Q: What does DFT-r2SCAN give for YAl3N4 (Cm) (at 600 K)?
A: The lattice thermal conductivity (a) is 10 W/(m K), the lattice thermal conductivity (b) is 19 W/(m K) and the lattice thermal conductivity (c) is 9.1 W/(m K).

Task: estimate the r²SCAN+rVV10 result for ordered Ba0.2Ca0.8Se (C2/m, monoclinic) (T = 300 K).
Answer: lattice thermal conductivity within one 100 nm grain (a) 2.7 W/(m K), lattice thermal conductivity within one 100 nm grain (b) 3.6 W/(m K) and lattice thermal conductivity within one 100 nm grain (c) 2.5 W/(m K)

Task: estimate the r²SCAN+rVV10 result for K3ScP2 (Ibam).
Answer: rms displacement along one axis at 298 K (K) 0.178 Å, rms displacement along one axis at 298 K (Sc) 0.107 Å and rms displacement along one axis at 298 K (P) 0.124 Å

Q: What does DFT-r2SCAN give for wolframite-type gallium tantalate?
A: The thermal expansion at 300 K (a) is 5.8 ppm/K, the thermal expansion at 300 K (b) is 5.7 ppm/K and the thermal expansion at 300 K (c) is 3.6 ppm/K.

Q: What does DFT-r2SCAN give for kyawthuite (bismuth antimonate)?
A: The mean on site force constant (Bi) is 215 N/m, the mean on site force constant (Sb) is 538 N/m and the mean on site force constant (O) is 217 N/m.

Q: What does DFT-r2SCAN give for CuAs2O6 (C2/m, monoclinic) (T = 300 K)?
A: The median speed (heat carriers along the best direction) is 3.2 km/s and the median lifetime (heat carriers along the best direction) is 10 ps.

Task: estimate the DFT-r2SCAN result for CuInSiS4 (I-4, tetragonal) (remark: signs depend on the cell's orientation).
Answer: Pockels coefficient (r51) -4.50 pm/V, Pockels coefficient (r13) -4.20 pm/V, Pockels coefficient (r63) -2.87 pm/V and Pockels coefficient (r41) -2.54 pm/V

Task: estimate the HSE06 + SOC result for cadmium diarsenide (I4122, tetragonal).
Answer: undoped Seebeck coefficient (600 K) -403 μV/K and undoped Seebeck coefficient (900 K) -301 μV/K

Task: estimate the r²SCAN+rVV10 result for CsSnSe2S (P-1) (at 300 K).
Answer: median speed (heat carriers along the best direction) 1.3 km/s and median lifetime (heat carriers along the best direction) 9.3 ps

Q: What does r²SCAN+rVV10 and r²SCAN give for Ga3AsTe2Se (Cm, monoclinic)?
A: The elastic constant (C46) is 5.6 GPa.

Task: estimate the DFT-r2SCAN result for Ti2Pt2InSb (I-42d, tetragonal).
Answer: refractive indices for light polarised (across c) 4.377 and refractive indices for light polarised (along c) 4.376

Q: What does DFT-r2SCAN give for Ca2CuF6 (Cmce, orthorhombic) (T = 300 K)?
A: The median free path (heat carriers) is 21 nm, the median speed (heat carriers) is 3.0 km/s and the median lifetime (heat carriers) is 5.8 ps.